{"formula": "ScZnInO4", "sg": "R3m", "case": "+1% biaxial strain in the (0001) plane", "xc": "TPSS", "theoretical band gap [eV]": 1.92}
{"formula": "CeOTe", "sg": "P3m1", "xc": "DFT-LDA", "theoretical band gap [eV]": 0.00}
{"formula": "ScBN₂", "sg": "R3m", "case": "in the AlBN₂ lattice", "xc": "GW (G0W0@PBE)", "theoretical band gap [eV]": 3.52}
{"formula": "TlHF₂", "sg": "P4/mmm", "case": "in the InHF₂ lattice", "xc": "DFT (PBEsol)", "theoretical band gap [eV]": 0.00}
{"formula": "GaCsF₄", "sg": "I4̄m2", "xc": "HSE06@PBE", "theoretical band gap [eV]": 8.14}
{"formula": "TaNbO₄", "sg": "Cm", "xc": "DFT (r2SCAN)", "theoretical band gap [eV]": 0.00}
{"formula": "defect chalcopyrite zinc indium telluride", "xc": "AM05", "theoretical band gap [eV]": 0.92, "experimental value": "band gap 1.4 eV (indirect, photoconductivity)"}
{"formula": "Ti₄B₃C", "sg": "Pm", "case": "(001) in-plane biaxial strain of +0.8%", "xc": "optB88-vdW", "theoretical band gap [eV]": 0.00}
{"formula": "Mo₂WSi₆", "sg": "C222", "case": "-3% uniaxial deformation along [010]", "xc": "DFT (PBEsol)", "theoretical band gap [eV]": 0.00}
{"formula": "alpha-quartz SiO2", "sg": "P3221", "case": "+3% biaxial strain in the (0001) plane, other dimensions held", "xc": "hybrid DFT (HSE06)", "theoretical band gap [eV]": 7.26, "experimental value": "unstrained SiO2 (quartz, P3121): band gap 9.0 eV (approximate)"}
{"formula": "dihydrogen monoxide", "sg": "P4₂nm", "case": "+3.6% uniaxial deformation along [001]", "xc": "GW (G0W0@PBE)", "theoretical band gap [eV]": 8.95, "experimental value": "unstrained H2O (ice, P63/mmc): optical gap 7.4 eV (ultraviolet absorption edge)"}
{"formula": "VAgK₂S₄", "sg": "Fddd", "xc": "DFT (r2SCAN)", "theoretical band gap [eV]": 1.55}